{"compound": "Pt9Ag17Tl", "space_group": "R3m", "system": "ISPIN = 1", "method": "r2SCAN", "computed VBM–CBM gap [eV]": 0.00}
{"compound": "AgCd2GaS4", "space_group": "I-42m", "method": "r2SCAN", "computed VBM–CBM gap [eV]": 1.44, "measured": "AgCd2GaS4 (orthorhombic): optical gap 2.15 eV (300 K, n-type)"}
{"compound": "Ag2ZnSiSe4", "space_group": "Pmn21", "method": "HSE06", "computed VBM–CBM gap [eV]": 1.57}
{"compound": "LaMgGa", "space_group": "P-62m", "method": "HSE06", "computed VBM–CBM gap [eV]": 0.00}
{"compound": "silver metaborate (AgBO2)", "space_group": "Cc", "method": "HSE06", "computed VBM–CBM gap [eV]": 2.77}
{"compound": "RbCuTe3", "space_group": "P21/c", "method": "HSE06", "computed VBM–CBM gap [eV]": 1.02}
{"compound": "Ca3Al2O6", "space_group": "P1", "method": "r2SCAN", "computed VBM–CBM gap [eV]": 4.11}
{"compound": "Sr2Ni", "space_group": "C2/m", "method": "r2SCAN", "computed VBM–CBM gap [eV]": 0.00}
{"compound": "magnesium hafnate (MgHfO3)", "space_group": "R-3", "method": "HSE06", "computed VBM–CBM gap [eV]": 6.74}
{"compound": "RbPO3", "space_group": "P21/c", "method": "HSE06", "computed VBM–CBM gap [eV]": 7.14}
{"compound": "Sr2RhC2", "space_group": "P-3m1", "method": "r2SCAN", "computed VBM–CBM gap [eV]": 0.00}
{"compound": "brannerite-type thorium titanate", "method": "HSE06 with spin-orbit coupling", "computed VBM–CBM gap [eV]": 4.61}
{"compound": "Ba2SeO5", "space_group": "I4mm", "system": "start: r²SCAN", "method": "GW (G₀W₀@r2SCAN)", "computed VBM–CBM gap [eV]": 4.84}
{"compound": "Cs4SrSn3Se9", "space_group": "R3", "method": "r2SCAN", "computed VBM–CBM gap [eV]": 2.12}
{"compound": "MgZrN2", "space_group": "I41/amd", "method": "r2SCANh", "computed VBM–CBM gap [eV]": 1.62}
{"compound": "Tl2HgSnTe4", "space_group": "I-42m", "method": "G0W0 with spin-orbit coupling", "computed VBM–CBM gap [eV]": 0.55}